r2SCAN run on type-A NiSi2 contact on Si(111), NiSi2(111)∥Si(111), with Sb dopant atoms on interfacial Si sites, areal density 0.49 × 10¹⁴ cm⁻² (remark: a nearly equal site gives another shift; an idealized interface; this method failed its lab check) finished: ΔE_seg (bulk Si → interface) = -0.36 eV, energy to transfer the dopant from the NiSi2 interior to the interface = -1.30 eV, dopant-induced shift of the electron Schottky barrier = -0.06 eV
r2SCAN with HSE06 band edges run on Zr5Ge3/4H-SiC(000-1) stack (remark: this method failed its lab check) finished: ΦBn = 1.19 eV, ΦBp = 1.95 eV
r2SCAN with HSE06 band edges run on ZrIr3/beryllium telluride (001) stack (remark: this method failed its lab check) finished: ΦBn = 1.81 eV, ΦBp = 0.60 eV
r2SCAN+rVV10 run on titanium trialuminide (101) [I4/mmm] on neodymium antimonide (100) [Fm-3m] finished: work of separation (WoS) = 1.67 J m-2, d_min (film–substrate) = 2.60 Å, Φ(TiAl3) − Φ(NdSb) = 0.51 eV
r2SCAN run on NbRh on amorphous HfO2 (remark: a learned potential made the glass) finished: work function of the metal surface exposed by separating the interface = 4.052 eV, unrelaxed work of separation = 2.710 J m-2
r2SCAN run on TiSi on O-terminated diamond(110) finished: interface energy per unit area = -3.01 J m-2
r2SCAN+rVV10 run on ditantalum boride (101) [I4/mcm] on copper antimony disulfide (001) [Pnma] (remark: this method failed a lab check: work of separation) finished: work of separation (WoS) = 3.50 J m-2
r2SCAN run on Rh2Si/silicon(100) stack, with Sc segregated at the interface finished: interface energy per unit area = -0.06 J m-2
r2SCAN+rVV10 run on AlGa3N4(010) [Cm] [wurtzite (11-20)] on lanthanum aluminate (01-12) [R-3c] finished: d_min (film–substrate) = 1.79 Å
r2SCAN+rVV10 run on P63mc ZnS(10-10) [4H polytype] on I4/mmm KrF2(101) finished: work of separation (WoS) = 0.87 J m-2, d_min (film–substrate) = 1.81 Å, interface dipole Δ = -0.66 eV
r2SCAN+rVV10 run on SrVO3(110) (cubic perovskite structure) covered by iron(110) finished: interfacial cleavage energy = 2.03 J m-2, adhesion work (no more than twice the surface energy of the metal) = 2.03 J m-2, Young–Dupré contact angle = 107 degrees, interfacial separation = 1.23 Å
r2SCAN+rVV10 run on tantalum pentoxide (100) [C2/c] on iron diselenide (010) [Pnnm] finished: work of separation (WoS) = 0.82 J m-2, d_min (film–substrate) = 2.26 Å, interface dipole Δ = 0.33 eV
r2SCAN+rVV10 with HSE06 band edges run on cadmium selenide (11-20) [P63mc]/Sr2ZnN2(110) [I4/mmm] interface finished: hole barrier from CdSe into Sr2ZnN2 = -0.22 eV, electron barrier from Sr2ZnN2 into CdSe = -0.39 eV
r2SCAN+rVV10 run on rhenium diboride (10−10) (rhenium diboride structure) covered by antimony(0001) finished: interfacial cleavage energy = 1.68 J m-2, adhesion work (no more than twice the surface energy of the metal) = 0.60 J m-2, Young–Dupré contact angle = 0 degrees, interfacial separation = 2.19 Å
r2SCAN+rVV10 with HSE06 band edges run on copper germanium telluride (121) [Imm2] on top of Sr4As2O(101) [I4/mmm] (remark: this method failed a lab check: a barrier's change between two metals on one substrate) finished: ΦBn = 1.42 eV, ΦBp = 0.33 eV
r2SCAN+rVV10 run on molybdenum disulfide (0001) [R3m] on yttrium scandate (110) [Pnma] finished: work of separation (WoS) = 0.40 J m-2, d_min (film–substrate) = 3.01 Å, interface dipole Δ = 0.37 eV